First-principles data

r2SCAN+rVV10 gives the monoclinic Pd5B2(100)/cubic LaMg(111) interface a work of separation W_sep of 3.61 J/m2, a shortest interfacial contact distance of 2.62 Å and a contact potential difference Φ(film) − Φ(substrate) of 1.68 eV.
r2SCAN+rVV10 with HSE06 band edges gives 1L-CaFI/1L-ZrSSe a conduction band offset Ec(top layer) − Ec(bottom layer) of 3.16 eV.
r2SCAN+rVV10 gives the hexagonal SrAs(10-10)/cuprite Cu2O(110) interface a shortest interfacial contact distance of 2.42 Å.
r2SCAN+rVV10 predicts that the trigonal Li2ZrF6(10-10)/TiO2(100) [P42/mnm] interface has a work of separation W_sep of 0.309 J/m2, a shortest interfacial contact distance of 1.98 Å and a dipole-induced potential shift at the interface of -0.101 eV.
r2SCAN+rVV10 predicts that the rhombohedral PtTe(0001)/hcp Os(0001) interface has a work of separation W_sep of 2.09 J/m2, a shortest interfacial contact distance of 2.60 Å and a contact potential difference Φ(film) − Φ(substrate) of -0.620 eV.
DFT-r2SCAN gives an Al/GaAs(110) stack an interfacial energy γ of 0.567 J/m2.
HSE06+SOC predicts that In0.875Ga0.125P/In0.75Ga0.25As0.4375P0.5625 on AlP0.4375Sb0.5625(001) has a conduction band offset Ec(second layer) − Ec(first layer) of -0.162 eV, a valence band offset Ev(first layer) − Ev(second layer) of -0.198 eV, a calculated bandgap of the first layer of 1.40 eV and a calculated bandgap of the second layer of 1.04 eV.
DFT-HSE06 predicts that Lu2 Mo1 O6 (C2/c, no. 15) has a calculated minimum direct band gap of 3.19 eV and a calculated band gap with SOC of 3.18 eV.
r2SCAN+rVV10 with HSE06 band edges predicts that a film of cubic YN(100) on tetragonal BaTiO3(100) has a valence band offset Ev(film) − Ev(substrate) of 1.24 eV and a conduction band offset Ec(film) − Ec(substrate) of -0.980 eV.
r2SCAN+rVV10 with HSE06 band edges gives a film of trigonal Ge2Sb2Te5(0001) on hexagonal InN(0001)A a valence band offset Ev(film) − Ev(substrate) of 1.53 eV and a conduction band offset Ec(film) − Ec(substrate) of 1.18 eV.
DFT-r2SCAN gives Co3 Fe2 (I4/mmm, no. 139) a density of 8.48 g/cc, an energy above the lowest-energy combination of other phases of 0 meV/atom, a cohesive energy of the solid of 4.88 eV atom⁻¹ and a DOS at EF of 0.42 per eV per atom.
r2SCAN+rVV10 gives I-42d MgGeAs2(110) on Fm-3m Li2S(110), fit 2 a work of separation W_sep of 1.08 J/m2, a shortest interfacial contact distance of 2.45 Å and a dipole-induced potential shift at the interface of 1.18 eV.
r2SCAN+rVV10 predicts that In(101) on NbC(001) (rock salt structure) has a work of separation W_sep of 1.19 J/m2, a work of adhesion Wad (at most 2γ_metal) of 1.03 J/m2, a contact angle of 0 degrees and an equilibrium interfacial distance d0 of 2.56 Å.
r2SCAN+rVV10 gives the hexagonal LaCu2(10-10)/β-Mo2N(100) interface a work of separation W_sep of 3.50 J/m2, a shortest interfacial contact distance of 1.92 Å and a contact potential difference Φ(film) − Φ(substrate) of 0.0720 eV.
r2SCAN+rVV10 with HSE06 band edges gives F-43m LiZnP(110) on I-42d CaGeN2(001) a valence band offset Ev(film) − Ev(substrate) of 1.17 eV and a conduction band offset Ec(film) − Ec(substrate) of -0.986 eV.
r2SCAN+rVV10 gives the pyrite CoS2(100)/pyrite-type CuS2(100) interface a work of separation W_sep of 1.37 J/m2, a shortest interfacial contact distance of 2.27 Å and a contact potential difference Φ(film) − Φ(substrate) of -0.226 eV.